formula & symmetry & functional & result & experimental value \\
\hline
Zn$_{2}$SnS$_{3}$ & Pnma, No. 62 & r²SCAN & ρ 4.39 g/cm3; E$_{coh}$ 3.30 eV/atom & - \\
La2In & Cmmm & r²SCAN & ρ 6.71 g/cm3; E$_{hull}$ (compound itself excluded from the hull) 65 meV/atom; E$_{coh}$ 3.85 eV/atom; DOS(E$_{F}$) 1.36 per eV per atom & - \\
Li3CaTaO5 & P1 & r²SCAN & ρ 5.00 g/cm3; E$_{coh}$ 5.65 eV/atom & - \\
CaSiB & Immm, No. 71 & r²SCAN & ρ 2.71 g/cm3; E$_{coh}$ 4.72 eV/atom; DOS(E$_{F}$) 0.311 per eV per atom & - \\
BiScKr$_{2}$F$_{6}$ & Fm$\bar{3}$m, No. 225 & r²SCAN & ρ 5.30 g/cm3; E$_{hull}$ (compound itself excluded from the hull) 135 meV/atom; E$_{coh}$ 3.78 eV/atom & - \\
TiTaTe4 & P2/m & r2SCAN+rVV10 & ρ 7.46 g/cm3; E$_{hull}$ (compound itself excluded from the hull) 16 meV/atom; E$_{coh}$ 4.49 eV/atom; DOS(E$_{F}$) 0.54 per eV per atom & - \\
TlAlO$_{2}$ & Pna2$_{1}$, No. 33 & r²SCAN & ρ 7.24 g/cm3; E$_{hull}$ (compound itself excluded from the hull) -10 meV/atom; E$_{coh}$ 5.17 eV/atom & - \\
Li$_{2}$CaHfF$_{8}$ & I$\bar{4}$, No. 82 & r²SCAN & ρ 4.69 g/cm3; E$_{hull}$ (compound itself excluded from the hull) -14 meV/atom; E$_{coh}$ 5.41 eV/atom & - \\
molybdenum dioxide (MoO$_{2}$) & I4/m, No. 87 & r²SCAN & ρ 5.89 g/cm3; E$_{hull}$ (compound itself excluded from the hull) 212 meV/atom; E$_{coh}$ 5.67 eV/atom; DOS(E$_{F}$) 0.11 per eV per atom & MoO2 (P21/c): cohesive energy 6.03 eV per atom (atomization enthalpy at 298 K, from measured heats, thermochemical cycle); MoO2 (monoclinic, P21/c): density 6.34 g/cm³ \\
K$_{2}$TeS$_{2}$ & Imm2, No. 44 & r2SCAN+rVV10 & ρ 3.15 g/cm3; E$_{hull}$ (compound itself excluded from the hull) 30 meV/atom; E$_{coh}$ 3.05 eV/atom & - \\
Ba$_{2}$ZrTiO$_{6}$ & Fm$\bar{3}$m, No. 225 & r2SCAN+rVV10 & ρ 6.21 g/cm3; E$_{hull}$ (compound itself excluded from the hull) -2 meV/atom; E$_{coh}$ 6.82 eV/atom & - \\
CsAcO2 & R3m & GGA-PBEsol & ρ 7.30 g/cm3 & - \\